Computed values

orthorhombic Ru4Al5Ge (Cmmm) by PBEsol => volume 13.5 Å³/atom